At the PBE+D3(BJ) level, monoclinic Al4Te2SeS (space group Pm) shows a mean distance from the Al site to its 4 nearest neighbours of 2.537 Å.
At the DFT (PBEsol) level, monoclinic AlCuSSe (space group Cc) shows a mean distance from the Al site to its 4 nearest neighbours of 2.341 Å.
At the r2SCAN meta-GGA level, monoclinic AlLa3O6 (space group Pm) shows a mean distance from the Al site to its 4 nearest neighbours of 1.904 Å.
According to DFT (PBEsol), monoclinic ordered AlAs0.8Sb0.2 (space group Cm) has a mean distance from the Al site to its 4 nearest neighbours of 2.503 Å.